{"formula": "Zn2In2Se3S", "sg": "#123", "xc": "BLYP", "atomic volume [Å^3/atom]": 23.5}
{"formula": "orthorhombic MgSiN2", "sg": "Pna21", "case": "Zn substituting for Mg, 1 in 8", "xc": "DFT (PBE)", "substitution energy E_sub [eV]": 1.58}
{"formula": "AgCuIn2Te4", "sg": "I-4", "xc": "DFT (PBE)", "calculated HOMO-LUMO gap [eV]": 0.076}
{"formula": "Sn2SiGe3N8", "sg": "#6", "xc": "hybrid DFT (HSE06)", "remark": "doubtful: it includes the strain energy of another functional's geometry", "mixing energy relative to SnGe2N4 and SnSi2N4 in the Pm structure [meV per atom]": 14.21}
{"formula": "NaLi5S6", "sg": "#38", "xc": "DFT (PBEsol)", "average distance between Li and its 6 nearest neighbours [angstrom]": 2.627}
{"formula": "Au2Ag", "sg": "#164", "case": "neutral silver vacancy, 27-atom cell", "xc": "DFT (PBEsol)", "remark": "doubtful", "DOS near E_F (about ±0.4 eV) [states/eV per atom]": 0.343}
{"formula": "RuNiGe2", "sg": "P21", "case": "(100) surface, 9.5 Å film", "xc": "DFT (PBE)", "surface energy [J m-2]": 1.40}
{"formula": "SnPt2S6", "case": "nanosheet", "xc": "HSE03", "ionisation energy [eV]": 6.62}
{"formula": "In4Ga2Al2Sb3As5", "sg": "#8", "xc": "PET-OMAD-S (machine-learned potential)", "bulk modulus [GPa]": 52}
{"formula": "Si4GeC3", "sg": "#215", "xc": "DFT (PBEsol)", "transverse wave speed c_T in a polycrystalline solid [km/s]": 5.370, "elastic-constant Debye temperature T_D [K]": 759.8}
{"formula": "Si3C", "sg": "P3m1", "case": "(11-20) surface, 8.4 Å film", "xc": "DFT (r2SCAN)", "conduction band minimum below the vacuum level [eV]": 4.52}
{"formula": "GeSiO4", "sg": "C2221", "case": "(110) surface, 15.2 Å film", "xc": "DFT (LDA)", "conduction band minimum below the vacuum level [eV]": 4.16}